Calculated properties

gaseous SiEtF2, name: ethyldifluorosilicon by ωB97X-D3(BJ) => Hirshfeld charge on the Si atom 0.43 e, Hirshfeld charge on the ethyl ligand -0.03 e, Hirshfeld charge on each F atom -0.20 e, Hirshfeld spin population on the Si atom 0.74, Hirshfeld spin population on the ethyl ligand 0.14, Hirshfeld spin population on each F atom 0.06
a-InGaZnO4 (cooling rate 270 K/ps), O atom (bonded to 2 In, 1 Ga and 1 Zn; 3.15 Å from the defect) at an O vacancy holding two H (charge +2; as one H on metal and a hydroxyl; the missing O was bonded to 2 In and 1 Ga; nearest metals Ga at 1.8 Å, In at 2.4 Å, Zn at 2.9 Å, In at 3.0 Å and In at 3.7 Å) by DFT-r2SCAN (remark: such values missed their lab check; a learned potential made the glass; the sign means little, as η is near 1) => quadrupole coupling C_Q of ¹⁷O -2.07 MHz, field-gradient asymmetry η 0.92
gas-phase dissociative electron attachment e⁻ + TeMe(SMe) → Te(SMe)⁻ + CH3 by PBE0-D3(BJ)//ωB97X-D3(BJ) (remark: not checked against measurements) => thermochemical threshold energy at 0 K 0.25 eV
bare (010) surface of NiSi (space group Pnma, b < a and b < c), Cl atom (in BCl2; bonded to B, and to Ni of the surface) of reacted BCl3 (split into BCl2 (on Ni and Si) and Cl (on Si)), coverage 0.89 × 10¹⁴ cm⁻² by r2SCAN ΔSCF on r2SCAN+rVV10 geometries (remark: its lab check passed, but had no case like this; the thin slab distorts; the surface is metastable, as it has a lower form; other products may be lower) => core-level Cl 2p3/2 binding energy (from the Fermi level, calibrated to one measured line) 198.61 eV
amorphous mixed oxide of indium, gallium and zinc in the atomic proportions 5:1:6, O atom (bonded to 1 Ga and 2 Zn; 3.29 Å from the defect) at interstitial H (charge +1; as a hydroxyl; nearest metals Zn at 2.4 Å, Zn at 2.5 Å, In at 2.5 Å, Zn at 2.5 Å and Ga at 2.6 Å) by DFT-r2SCAN (remark: such values missed their lab check; a learned potential made the glass) => quadrupole coupling C_Q of ¹⁷O 3.68 MHz, field-gradient asymmetry η 0.60
reaction Rh(acac)(cod)* → Rh(cyclo[CH2CH2CHCHCH2CHCHCH])(acac)* + H* on Rh(111) precovered with 3.8 NH per nm², 1.57 nm² cell, acac: acetylacetonate, cod: 1,5-cyclooctadiene by rev-vdW-DF2 => C-H distance in the transition state (breaking bond) 1.52 Å, magnitude of the transition state's imaginary frequency (rigid slab) 945 cm-1, net Bader charge on the adsorbate in the transition state -0.54 e, zero-point correction to the forward barrier -0.20 eV
disordered RuO2 layer on Ru(0001), with 3.8 OH per nm² (a model of ruthenium's native oxide), reaction aniline → NHPh* + H* (by N-H scission), cell footprint 1.57 nm², gas pressure set to 10 Pa by transition-state theory on rev-vdW-DF2//r2SCAN+rVV10 (remark: this method missed its lab check on sticking probabilities; its electronic state is in doubt; one patch of a glass that a learned potential made; with estimated vibrations) => log10 of the rate constant of the reaction from the adsorbed state in s⁻¹ (250 °C) 3.2
dissociation of adsorbed CH2NCH into CH2NC* and H* on Si-terminated NiSi2(111) by r2SCAN+rVV10//rev-vdW-DF2 (remark: not checked against measurements; the surface itself rearranges) => reaction energy (each species adsorbed separately) 0.24 eV
SiHF3 on the Si-terminated PtSi(011) surface (axes b < a < c) by rev-vdW-DF2 => longest F-Si bond length within the adsorbate 1.59 Å, Si-H bond length within the adsorbate 1.47 Å
Al3Ti(110), Al-terminated: cyclo[CCCCHCHCH]* → CCHCHCHCC* by harmonic transition-state theory on r2SCAN+rVV10//rev-vdW-DF2 (remark: the same calculation in rev-vdW-DF2 missed its lab check on barriers; the saddle has no imaginary mode on a rigid slab) => log10 of the forward rate constant in s⁻¹ (200 °C) 0.1, log10 of the forward rate constant in s⁻¹ (300 °C) 2.4, log10 of the forward rate constant in s⁻¹ (400 °C) 4.0, log10 of the backward rate constant in s⁻¹ (300 °C) 7.7
gas-phase reaction SiH3(NEtMe) → SiH3(NHMe) + C2H4 by ωB97M-V//PBE0-D3(BJ) (remark: not checked against measurements) => reaction enthalpy at 298 K 76.8 kJ/mol, Gibbs energy of reaction at 298 K and 1 bar 28 kJ/mol, Gibbs energy of reaction at 500 K and 1 bar -6 kJ/mol, Gibbs energy of reaction at 700 K and 1 bar -40 kJ/mol
short-circuited metal-ferroelectric-metal capacitor of P4mm PbTiO3(001) with VO2-terminated SrVO3(001) as the metal, 17 cation planes thick, ending in PbO, cubic perovskite SrVO3 strained to fit the film, abrupt single-domain model, planes counted from the interface that the polarization points away from by r2SCAN+rVV10 (remark: not checked against measurements) => out-of-plane polar cation-anion offset in cation plane 1 0.34 Å, out-of-plane polar cation-anion offset in cation plane 2 0.28 Å, out-of-plane polar cation-anion offset in cation plane 3 0.34 Å, out-of-plane polar cation-anion offset in cation plane 4 0.27 Å, out-of-plane polar cation-anion offset in cation plane 5 0.35 Å, out-of-plane polar cation-anion offset in cation plane 6 0.27 Å
bare Mo(110) vs. a-SiO2 (4.1 OH/nm²), initial uptake of MoCl5 after the inhibitor butanoic acid (100 Pa; a full layer wherever it stays), P_prec = 10 Pa by transition-state theory on rev-vdW-DF2//r2SCAN+rVV10 (no better than guessing on published processes) (remark: this method missed its lab check on sticking probabilities; first steps on ideal surfaces, not a film's selectivity; one patch of a glass that a learned potential made; the limits are for a further step that takes 1 s or no time; the slab has a lower form; this approach missed its lab check on selectivity; uptake on SiO2 is rough) => lower limit of log10 of the uptake rate on Mo(110) over that on SiO2 (250 °C) 3.7, upper limit of log10 of the uptake rate on Mo(110) over that on SiO2 (250 °C) 21.3
ionizing collision of an electron with a free AsOF3 molecule producing AsOF2 + F⁺ + 2e by CCSD(T)//ωB97X-D3(BJ) (remark: not checked against measurements) => thermochemical threshold energy at 0 K 21.93 eV
ZrO2 (polar orthorhombic Pca2₁) doped with Ca on 3.12% of the cation sublattice and charge-balanced by vacancies on 1.56% of O sites, in-plane lattice fixed to the polar phase's (111) plane at +1% biaxial strain, most stable orientation of this phase, one Zr31CaO63 special quasirandom structure by r2SCAN+rVV10 => volume per cation site 34.45 Å³, mean in-plane stress (positive if tensile) 3.3 GPa
hydrolysis of Si(OSiH3)2(NH2)-OSiH3 (a SiON cluster model) at the Si-O bond by liquid water, extra explicit H2O: 3, medium: pure water, mechanism: associative by B3LYP-D4/C-PCM (remark: this method missed its lab check) => Gibbs energy rise at 25 °C (between the two points that set ωB97M-V's barrier) 89.8 kJ/mol
bixbyite In2O3 in Ia-3, Ga on In's site, S6-symmetric In site, neutral, 1e20 defects/cm³ by r2SCAN + T-matrix and Boltzmann transport (remark: this method missed its lab check) => mean phonon-defect scattering rate (0.5 THz) 0.0046 ns⁻¹, mean phonon-defect scattering rate (1 THz) 0.076 ns⁻¹, mean phonon-defect scattering rate (1.5 THz) 0.43 ns⁻¹, mean phonon-defect scattering rate (2 THz) 1.6 ns⁻¹, mean phonon-defect scattering rate (3 THz) 17 ns⁻¹, mean phonon-defect scattering rate (4 THz) 24 ns⁻¹
Mo in Im-3m, No. 229, vacant Mo lattice site at the 1/2⟨111⟩ pure edge dislocation, 1/2⟨111⟩(110) slip system, dislocation line along ⟨112⟩, one defect every 7.7 Å along the dislocation by RPBE on PBEsol geometries (remark: the same calculation in r2SCAN missed its lab check in other metals) => binding energy to the dislocation (positive if they attract) 1.92 eV
uncovered (111) face of iridium, surface Ir atom (bonded to H and 9 Ir, and to C of the adsorbate; 0.2 Å above the adsorbate-free surface's top heavy atom) beside the adsorbed product of the step Me* → CH2* + H* (earlier: Me is adsorbed alone), coverage 0.98 × 10¹⁴ cm⁻² by r2SCAN ΔSCF on r2SCAN+rVV10 geometries (remark: the product may have lower forms) => core-level Ir 4f7/2 binding energy (from the Fermi level, calibrated to one measured line) 60.61 eV, core-level Ir 4f7/2 binding-energy shift (relative to the substrate's own line) -0.20 eV, initial-state part of the Ir 4f7/2 shift (relative to the substrate's own line) -0.36 eV, final-state (screening) part of the Ir 4f7/2 shift (relative to the substrate's own line) 0.16 eV
atomic N on the ferromagnetic Co(0001) surface, 2.1 N/nm², most stable site by rev-vdW-DF2 => vibrational frequency of N in the fixed host (lowest of three modes) 485 cm⁻¹, vibrational frequency of N in the fixed host (middle of three modes) 488 cm⁻¹, vibrational frequency of N in the fixed host (highest of three modes) 553 cm⁻¹
reaction GaHF(g) + e⁻ → GaF(g) + H⁻(g) by CCSD(T)//ωB97X-D3(BJ) (remark: not checked against measurements) => thermochemical threshold energy at 0 K 0.09 eV
a free-standing (110) film of 5 cation layers cut from rutile (P42/mnm) SnO2, bare by r2SCAN on r2SCAN+rVV10 geometries (remark: not checked against measurements) => surface energy (mean of both faces) 1.35 J/m2, energy relative to the bulk rutile (P42/mnm) phase 361.2 meV per cation, magnitude of the difference between its faces' vacuum levels 0.00 eV
the reaction TaI2* → TaI* + I* on N-terminated ε-TaN(10-11) by r2SCAN+rVV10//rev-vdW-DF2 (remark: this method puts whole depositions too far uphill) => reaction energy (each species adsorbed separately) -0.23 eV
reaction CF3CH2OH(g) + e⁻ → CF3CHOH(g) + H⁻(g), parent molecule: 2,2,2-trifluoroethanol by ωB97M-V//ωB97X-D3(BJ) (remark: not checked against measurements) => thermochemical threshold energy at 0 K 3.28 eV